First-principles data

DD-PBE0 + transition-state theory with r2SCAN prefactors predicts that hydrogen interstitial (H_i) in amorphous In-Ta oxide with In:Ta = 5:1 (mean over sites) (remark: a learned potential made the glass; not checked against measurements; leaves out hops that are too fast for the theory, which lowers the mean) has a log10 of the proton hop rate (s⁻¹) to another O, lowest-barrier hop, charge state +1, 400 °C of 8.4. HSE06 + transition-state theory with r2SCAN prefactors predicts that an O vacancy with one H inside, in amorphous InMgO (cation ratio In:Mg = 5:1) (mean over sites) (remark: a learned potential made the glass; not checked against measurements; in r2SCAN it would probably ionise first at some sites) has a log10(k/s⁻¹) of the lowest-barrier metal-to-metal H hop at 100 °C, q = +1 of -3.8, a log10(k/s⁻¹) of the lowest-barrier metal-to-metal H hop at 250 °C, q = +1 of 0.9 and a log10(k/s⁻¹) of the lowest-barrier metal-to-metal H hop at 400 °C, q = +1 of 3.6. HSE06 (relaxed in HSE06) + transition-state theory with r2SCAN prefactors gives interstitial O in amorphous In-Ga-Zn oxide (In:Ga:Zn = 5:1:6) (mean over sites) (remark: a learned potential made the glass; not checked against measurements; it may sooner change its charge at most sites; a lower hop is often missed) a log10 k_hop, O-O bond passing to a different O pair via the lowest barrier, k in s⁻¹, q = 0, 100 °C of -6.4, a log10 k_hop, O-O bond passing to a different O pair via the lowest barrier, k in s⁻¹, q = 0, 250 °C of -0.8 and a log10 k_hop, O-O bond passing to a different O pair via the lowest barrier, k in s⁻¹, q = 0, 400 °C of 2.3.